Computed values

| formula | symmetry | functional | result |
|---|---|---|---|
| KMnBr₃ | #62 | r2SCAN+U+rVV10, quasi-harmonic to first order | mean linear thermal expansion at 300 K by r2SCAN+U 29.4 10⁻⁶/K; mean Grüneisen parameter at 300 K by r2SCAN+U 1.46; thermal pressure coefficient at 300 K by r2SCAN+U 2.08 MPa/K |
| CaCu3Sn4O12 | Im-3 | r2SCAN+U, quasi-harmonic to first order | mean linear thermal expansion at 300 K by r2SCAN+U 6.1 10⁻⁶/K; mean linear thermal expansion from 300 to 1000 K by r2SCAN+U 7.5 10⁻⁶/K; mean Grüneisen parameter at 300 K by r2SCAN+U 1.27; thermal pressure coefficient at 300 K by r2SCAN+U 3.59 MPa/K |